* methyl-functionalized amorphous SiO$_2$ (model of SiOCH) with 2.8 Si-CH$_3$/nm² and 1.4 OH/nm², trimethoxy(phenyl)silane adsorbed, simulation cell cross-section 1.45 nm²: transition-state theory on HSE06-D3(BJ)//r2SCAN+rVV10 (remark: not checked against measurements; one patch of a glass that a learned potential made; the slab may have a lower form) Arrhenius E$_a$ for molecular desorption at 250 °C 1.18 eV, log10 of the molecular desorption rate constant in s⁻¹ at 150 °C 5.6, log10 of the molecular desorption rate constant in s⁻¹ at 250 °C 8.3, log10 of the molecular desorption rate constant in s⁻¹ at 350 °C 10.1, log10 of the molecular desorption rate constant in s⁻¹ at 450 °C 11.4
* β-Si$_3$N$_4$(0001) with 6.0 OH/nm² and 6.0 NH/nm², MoCl5 adsorbed, simulation cell cross-section 1.50 nm²: transition-state theory on r2SCAN+rVV10 (remark: not checked against measurements; includes a surface proton's move; the slab has a lower form) Arrhenius E$_a$ for molecular desorption at 250 °C 1.54 eV, log10 of the pre-exponential factor for molecular desorption in s⁻¹ at 250 °C 17.9, log10 of the molecular desorption rate constant in s⁻¹ at 150 °C -0.4, log10 of the molecular desorption rate constant in s⁻¹ at 250 °C 3.1, log10 of the molecular desorption rate constant in s⁻¹ at 350 °C 5.5, log10 of the molecular desorption rate constant in s⁻¹ at 450 °C 7.2
* bare W(110) surface, Hf(NO3)4 adsorbed on a full inhibitor layer of acetylacetone (enol) (bound by Hacac → C5H7O2* + ½ H2; 2.7 per nm²), simulation cell cross-section 1.48 nm²: transition-state theory on optB88-vdW//r2SCAN+rVV10 (remark: not checked against measurements; with estimated vibrations) Arrhenius E$_a$ for molecular desorption at 250 °C 0.89 eV, log10 of the molecular desorption rate constant in s⁻¹ at 150 °C 7.0, log10 of the molecular desorption rate constant in s⁻¹ at 250 °C 9.0, log10 of the molecular desorption rate constant in s⁻¹ at 350 °C 10.4
* amorphous Al2O3 with 7.2 OH per nm², MoOCl4 adsorbed on a full inhibitor layer of acetylacetone (enol) (bound by Hacac + OH* → C5H7O2* + H2O; 3.6 per nm²), 1.11 nm² cell: transition-state theory on HSE06-D3(BJ)//r2SCAN+rVV10 (remark: not checked against measurements; one patch of a glass that a learned potential made; the adsorbed precursor is ionized, so this holds only at about one per cell; the slab has a lower form; with estimated vibrations) Arrhenius E$_a$ for molecular desorption at 400 °C 0.87 eV, log10 of the molecular desorption rate constant in s⁻¹ at 250 °C 8.1, log10 of the molecular desorption rate constant in s⁻¹ at 400 °C 10.1, log10 of the molecular desorption rate constant in s⁻¹ at 550 °C 11.2
* bare Ru(0001) surface, triethylaluminium adsorbed on a full inhibitor layer of (dimethylamino)trimethylsilane (bound by SiMe3(NMe2) → SiC5H14N* + ½ H2; 1.9 per nm²), less one molecule per cell,, simulation cell cross-section 1.57 nm²: transition-state theory on optB88-vdW//r2SCAN+rVV10 (remark: not checked against measurements; with estimated vibrations) Arrhenius E$_a$ for molecular desorption at 250 °C 2.16 eV, log10 of the molecular desorption rate constant in s⁻¹ at 150 °C -5.9, log10 of the molecular desorption rate constant in s⁻¹ at 250 °C -0.9, log10 of the molecular desorption rate constant in s⁻¹ at 350 °C 2.4
* unpassivated a-HfO$_2$ slab without adsorbates, MoO2Cl2 adsorbed on a full inhibitor layer of (dimethylamino)trimethylsilane (bound by SiMe3(NMe2) → SiC3H9* + C2H6N*; 0.8 per nm²), simulation cell cross-section 1.19 nm²: transition-state theory on rev-vdW-DF2//r2SCAN+rVV10 (remark: not checked against measurements; one patch of a glass that a learned potential made; with estimated vibrations) Arrhenius E$_a$ for molecular desorption at 400 °C 1.12 eV, log10 of the molecular desorption rate constant in s⁻¹ at 250 °C 6.2, log10 of the molecular desorption rate constant in s⁻¹ at 400 °C 8.7, log10 of the molecular desorption rate constant in s⁻¹ at 550 °C 10.2